compound & symmetry & system & method & remark & result \\
\hline
the reaction Al(CH3CH(CH2)CH3)* → Al* + CH3CH(CH2)CH3* on Al-terminated NiAl(100) & - & - & harmonic transition-state theory on optB88-vdW//rev-vdW-DF2 & the same calculation in rev-vdW-DF2 missed its lab check on barriers; the barrier may be too low, as DFT didn't follow the whole path & log10 of the forward rate constant in s⁻¹ (200 °C) 4.9; log10 of the forward rate constant in s⁻¹ (300 °C) 6.2; log10 of the forward rate constant in s⁻¹ (400 °C) 7.1; log10 of the backward rate constant in s⁻¹ (300 °C, per site at unit coverages) 3.7 \\
α-quartz SiO$_2$(0001), F coverage 9.7 nm⁻², following replacement of 2.1 O nm⁻² with 2 F per replaced O & - & reaction O(surface) + F2(g) → 2 F(surface) + 1/2 O2(g), A = 1.44 nm² per surface cell & HSE06//r2SCAN+rVV10 & not checked against measurements & mean reaction energy (from zero up to this coverage) -3.87 eV \\
bare Ge(100), with buckled dimers (p(2×2)) & - & Cl atom (bonded to Ti; one of 3 alike) of intact adsorbed TiCl4, coverage 0.78 per nm² & HSE06 ΔSCF on r2SCAN+rVV10 geometries & not checked against measurements & core-level Cl 2p3/2 binding-energy shift (relative to Cl bonded to Ti in gaseous TiCl4) -3.02 eV \\
initially bare tetragonal SrTiO3(001), TiO2-ended, after replacing 5.0 O per nm² by S & - & reaction O(surface) + H2S(g) → S(surface) + H2O(g), 1.21 nm² cell & RPBE//r2SCAN+rVV10 & not checked against measurements; a rebuilt layer, which a real surface needn't reach & mean reaction energy (from zero up to this coverage) -0.19 eV; mean reaction energy (from 2.5 per nm² up to this coverage) 0.48 eV \\
amorphous mixed oxide of indium, gallium and zinc in the atomic proportions 3:2:1 & - & O atom (bonded to 1 In and 2 Ga; 3.70 Å from the defect) at interstitial H (charge -1; as a hydroxyl; nearest metals Ga at 2.4 Å, In at 2.8 Å, Zn at 2.9 Å, Zn at 3.0 Å and Ga at 3.6 Å) & LAK on r2SCAN geometries & such values missed their lab check; a learned potential made the glass; it may ionize in a larger cell; metals trap two of the electrons, and in HSE06 such forms are almost never as stable as charge +1; includes a lasting rearrangement of the glass & quadrupole coupling C_Q of ¹⁷O 6.01 MHz \\
isolated Co adatom on Co-doped Cu(111) (25% substitution in the first layer) & - & - & GGA-PBEsol & the same calculation in r2SCAN+rVV10 missed its lab check on metal adatoms; the added element's arrangement is assumed & adsorption energy from the free atom (negative if bound) -4.148 eV \\
Ga$_2$O$_3$ (amorphous) & - & one Kr atom, at one cell's bottleneck, in a ring of 6 Ga and 6 O atoms, centred 1.69 Å from the nearest atom of the undisturbed glass, closest contact Kr to O 2.55 Å & r2SCAN on r2SCAN+rVV10 geometries & not checked against measurements; a learned potential made the glass; bonds of the glass change & barrier to permeation (highest point of the easiest path through the glass, relative to the free gas) 4.97 eV; barrier to diffusion (highest point of the easiest path through the glass, relative to the lowest site) 3.44 eV \\
(Y, P) co-doped monoclinic Hf$_{0.5}$Zr$_{0.5}$O$_2$ (P21/c) with 3.12% Y and 3.12% P on the cation sites & - & σ = 0, single SQS configuration, Hf$_{15}$Zr$_{15}$YPO$_{64}$ & GGA-PBEsol & not checked against measurements & mean optical permittivity 5.03 \\
dissociation of adsorbed SiBr$_3$N(CH$_3$)$_2$ into adsorbed SiBr$_2$N(CH$_3$)$_2$ and Br on Mo/Si-terminated tetragonal MoSi$_2$(110) & - & - & harmonic transition-state theory on rev-vdW-DF2 & this method missed its lab check on barriers; an adsorbate has partly split; further bonds break past the saddle & log10 of the forward rate constant in s⁻¹ (200 °C) 9.3; log10 of the forward rate constant in s⁻¹ (300 °C) 9.6; log10 of the forward rate constant in s⁻¹ (400 °C) 9.8 \\
3C-SiC & F-43m & Al on Si's site next to a vacancy of C, 3C polytype, charge 0, spin 1/2, about Cs symmetry, nucleus: C with 4 Si at 1.86 to 1.89 Å, 4.88 Å from the atom with the most spin, mean of 2 alike & PBEsol on HSE06 geometries & another electronic state than HSE06's & isotropic ¹³C hyperfine coupling a 13.0 MHz; axial ¹³C hyperfine coupling b (A∥ = a + 2b) 0.49 MHz; net spin on the atom (in its Voronoi cell) 0.009 electrons \\
As vacancy near the Al$_2$O$_3$/GaAs(001) interface with As termination & - & 0.7 Å into the GaAs from its upper (001) interface with Al$_2$O$_3$, arsenic-terminated (interface 1) & r2SCAN meta-GGA & one site in one model; shallow levels aren't counted; includes a wider rearrangement of the stack; the defect moves or rebonds away from this site & stable charge with the Fermi level at the VBM of GaAs 0.00 e; stable charge with the Fermi level at the CBM of GaAs -1 e \\
TaC & Fm-3m & Ir diffusing by the vacancy mechanism, C-site substitutional–vacancy pair, vacancy also on the C site & optB86b-vdW on r2SCAN geometries & not checked against measurements & solute-vacancy binding energy (positive if they attract) 0.14 eV \\